DFT results

## Be5 Co1 (space group F-43m, #216)
r2SCAN results
number of interstitial electrons per formula unit: 4.80

## O8 Sn1 Zr3 (space group P-43m, #215), 119Sn Mössbauer spectrum
r2SCAN results
Sn isomer shift δ (vs. CaSnO3 or SnO2): 0.32 mm/s
quadrupole splitting ΔEQ of Sn: 0.00 mm/s

## Ba1 Pu2 Se4 (space group Cmcm, #63)
HSE06 results
theoretical minimum vertical gap between the valence and conduction bands: 1.75 eV

## La2 Mg1 Mn1 O6 (space group R-3, #148)
r2SCAN+U results
E_f: -3.20 eV atom⁻¹